Calculated properties

formula & space group & case & method & calculated band gap [eV] \\
\hline
Ca2Cu2Sn & #15 & (100) surface plane, 14.1 Å film & HISS & 0.00 \\